DFT results

When Fe incorporated on the Pt sublattice (FePt) in A15 PtMo3 [Pm-3n] (1-in-8 replacement) is calculated with HSE06, the density of states N(E) averaged over approximately EF ± 0.4 eV is 0.738 states/eV per atom, the spin polarization near the Fermi level is -1.82 %, the net spin magnetization integrated over the cell is 4.205 μB and the highest spin moment of any atom is 3.312 μB. We ran r2SCAN+SOC on Hf substituting for Zr in ZrTa3Nb4 [P4/mmm] (1 in 4) and found that its density of states N(E) averaged over approximately EF ± 0.4 eV is 1.433 states/eV per atom.